Formula, Symmetry, System, Method, Maximum displacement of a host atom from its unrelaxed position [Å]
hcp Pd, P63/mmc, "neutral B interstitial, 36-atom cell", PBEsol, 0.090
NbTaLiNaO6, "R3, #146", "neutral oxygen self-interstitial, simulation box of 40 atoms", PBE, 0.607
Li2TaNbO6, R3, "neutral H interstitial, 40-atom cell", PBEsol, 0.264
wurtzite MgTe, P63mc, "neutral F interstitial, 36-atom cell", PBEsol, 0.647